First-principles data

r2SCAN run on Ca3Pd8Au in R3m, Zn substituting for Au, 1 in 4 finished: substitution energy = 0.0 eV
r²SCAN+D3(BJ) run on Zr6RuIn in R-3, neutral In vacancy, 32-atom cell finished: density of states within about 0.4 eV of the Fermi level = 0.951 states/eV per atom